DFT results

Within LDA, RhPt (P4/mmm) (remark: doubtful: it includes the strain energy of another functional's geometry) is found to have a mixing energy relative to Pt and Rh in the Fm-3m structure of -14.78 meV/atom.